dimerized Si(100) (2×1) with a single Cl chemisorbed on every dimer atom, one impact of a neutral 50 eV Ar atom, incident at 55° from the normal, on a line that passes 0.91 Å from Cl 1.9 Å above the top and 1.65 Å from Si 1.2 Å below the top, slab at 0 K, at the moment of the greatest force on the projectile
functional: PBEsol on r2SCAN geometries
remark: not checked against measurements; one trajectory, not a mean
potential energy (relative to the slab at rest and the projectile far away): 16.12 eV